amorphous indium-zinc oxide (1:5 In:Zn), O atom (neighbours Zn at 1.99 Å (which has 4 O), In at 2.05 Å (5 O), In at 2.12 Å (5 O); 3.88 Å from the defect) at an O vacancy holding two H (charge 0; as two H on metals; the missing O was bonded to 1 In and 3 Zn; nearest metals Zn at 2.0 Å, Zn at 2.1 Å, In at 2.4 Å, Zn at 2.6 Å and Zn at 2.6 Å) | HSE06 on r²SCAN geometries (remark: such values missed their lab check; a learned potential made the glass; the sign means little, as η is near 1) | quadrupole coupling C_Q of ¹⁷O -4.83 MHz | field-gradient asymmetry η 0.95
amorphous InGaZnO4 (cooled at 3 K/ps), O atom (bonded to 1 In, 2 Ga and 1 Zn; 2.84 Å from the defect) at an O vacancy holding one H (charge -1; as H on metal; the missing O was bonded to 2 In, 1 Ga and 1 Zn; nearest metals Zn at 1.7 Å, Ga at 1.7 Å, In at 2.0 Å, In at 2.3 Å and Zn at 3.2 Å) | r²SCAN (remark: such values missed their lab check; a learned potential made the glass; it may ionize in a larger cell; metals trap two of the electrons, and in HSE06 such forms are almost never as stable as charge +1; the sign means little, as η is near 1) | quadrupole coupling C_Q of ¹⁷O 1.98 MHz | field-gradient asymmetry η 0.93
amorphous 10:1:1 indium-gallium-zinc oxide, O atom (bonded to 3 In and 1 Zn; 3.99 Å from the defect) at an O vacancy holding two H (charge +2; as one H on metal and a hydroxyl; the missing O was bonded to 3 In and 1 Zn; nearest metals In at 1.9 Å, In at 2.3 Å, Zn at 2.6 Å, In at 2.8 Å and In at 3.4 Å) | LAK on r²SCAN geometries (remark: such values missed their lab check; a learned potential made the glass) | quadrupole coupling C_Q of ¹⁷O -1.12 MHz
amorphous 1:4:1 indium-gallium-zinc oxide, O atom (bonded to 1 In and 2 Ga; 3.56 Å from the defect) at an O vacancy holding two H (charge +2; as one H on metal and a hydroxyl; the missing O was bonded to 3 Ga; nearest metals Ga at 1.8 Å, Ga at 2.4 Å, Ga at 2.8 Å, Ga at 2.9 Å and Ga at 3.1 Å) | r²SCAN (remark: such values missed their lab check; a learned potential made the glass) | quadrupole coupling C_Q of ¹⁷O 3.58 MHz | field-gradient asymmetry η 0.46
amorphous indium-gallium oxide (1:2 In:Ga), O atom (bonded to 2 In and 1 Ga at 1.89 to 2.20 Å), defect-free, melt-quenched sample 1 | r²SCAN (remark: such values missed their lab check; a learned potential made the glass) | quadrupole coupling C_Q of ¹⁷O 5.37 MHz | field-gradient asymmetry η 0.69
amorphous 2:1:1 indium-gallium-zinc oxide, O atom (bonded to 2 In and 1 Ga; 2.14 Å from the defect) at interstitial H (charge -1; as a hydroxyl; nearest metals In at 2.4 Å, In at 2.6 Å, Zn at 2.6 Å, In at 2.6 Å and In at 3.3 Å) | HSE06 on r²SCAN geometries (remark: such values missed their lab check; a learned potential made the glass; it may ionize in a larger cell; metals trap two of the electrons, and in HSE06 such forms are almost never as stable as charge +1) | quadrupole coupling C_Q of ¹⁷O 4.82 MHz
amorphous 1:1:2 indium-gallium-zinc oxide, O atom (bonded to 2 In and 2 Zn; 2.87 Å from the defect) at an O vacancy holding one H (charge +1; as H on metal; the missing O was bonded to 1 In, 1 Ga and 2 Zn; nearest metals Zn at 1.9 Å, Ga at 1.9 Å, In at 2.2 Å, Zn at 2.4 Å and In at 3.4 Å) | r²SCAN (remark: such values missed their lab check; a learned potential made the glass) | quadrupole coupling C_Q of ¹⁷O -2.61 MHz | field-gradient asymmetry η 0.82
amorphous In-Ga-Zn oxide (In:Ga:Zn = 5:1:6), O atom (bonded to 3 In and 1 Zn at 2.06 to 2.20 Å), defect-free, quenched sample 2 | r²SCAN (remark: such values missed their lab check; a learned potential made the glass) | quadrupole coupling C_Q of ¹⁷O -1.94 MHz | field-gradient asymmetry η 0.55
amorphous Ga2O3 (a-Ga2O3), O atom (bonded to 3 Ga; 3.98 Å from the defect) at an O vacancy (charge 0; the missing O was bonded to 3 Ga; nearest metals Ga at 1.5 Å, Ga at 1.7 Å, Ga at 2.0 Å, Ga at 2.8 Å and Ga at 3.1 Å) | r²SCAN (remark: such values missed their lab check; a learned potential made the glass) | quadrupole coupling C_Q of ¹⁷O 4.57 MHz | field-gradient asymmetry η 0.56
amorphous indium-zinc oxide (5:1 In:Zn), O atom (bonded to 3 In; 2.67 Å from the defect) at interstitial H (charge -1; as H on metal; nearest metals In at 1.9 Å, In at 2.0 Å, In at 2.2 Å, In at 3.2 Å and Zn at 3.3 Å) | HSE06 on r²SCAN geometries (remark: such values missed their lab check; a learned potential made the glass; usually not the lowest form at this charge) | quadrupole coupling C_Q of ¹⁷O 5.15 MHz
amorphous indium-zinc oxide (1:3 In:Zn), O atom (bonded to 4 Zn at 1.94 to 2.22 Å), defect-free, melt-quenched sample 2 | r²SCAN (remark: such values missed their lab check; a learned potential made the glass) | quadrupole coupling C_Q of ¹⁷O 3.01 MHz | field-gradient asymmetry η 0.37
amorphous In2O3 (a-In2O3), O atom (bonded to 3 In at 2.05 to 2.08 Å), defect-free, melt-quenched sample 2 | r²SCAN with semicore states (remark: such values missed their lab check; a learned potential made the glass) | quadrupole coupling C_Q of ¹⁷O 4.82 MHz